| crystal | space group | system | theory | result |
|---|---|---|---|---|
| CuGe<sub>3</sub>As<sub>4</sub>(010) | Pmn2<sub>1</sub>, No. 31 | 13.3 Å thick layer | r2SCAN | work function Φ 4.98 eV |
| BaPtTe | P6<sub>3</sub>/mmc, No. 194 | Pd dopant on a Pt site, 1 in every 8 substituted | r2SCAN | a-axis length 4.671 angstrom; lattice parameter c 9.269 angstrom; ⟨d<sub>NN</sub>⟩ (dopant site, 3-fold coordination) 2.701 angstrom; volumetric strain based on volume per atom -0.089 % |